DFT results

When the reaction SiH2Cl2(g) → SiH2Cl* + Cl* (dissociative adsorption; SiH2Cl goes to the Ga atom and Cl to the N atom) at two top atoms that face each other across a trough (bare Ga and bare N) on clean GaN (101̄0) (slab model with a 1.32 nm² lateral cell) is calculated with r2SCAN+rVV10, the length of the new Si-Ga bond in the product is 2.43 Å and the length of the new Cl-N bond in the product is 1.80 Å.